Calculated properties

H8La2Sr (space group Immm) | r2SCAN meta-GGA | formation energy relative to the convex hull 0.0 meV/atom | E_coh 3.26 eV per atom | density 4.60 g/cm^3
S4Se4V5 (space group C2/m) | r2SCAN meta-GGA | formation energy relative to the convex hull 8 meV/atom | E_coh 4.57 eV per atom | density 4.77 g/cm^3